First-principles data

Task: estimate the SevenNet-l3i5+D3(BJ) (machine-learned potential) result for a two-dimensional structure of Sb<sub>6</sub>SSe<sub>2</sub>Te<sub>6</sub> (Cm) (1-layer slab).
Answer: cleaving energy 0.5 J/m^2

Task: estimate the LDA result for a two-dimensional structure of BP (P6<sub>3</sub>/mmc) (3 ML).
Answer: cleaving energy 0.2 J/m^2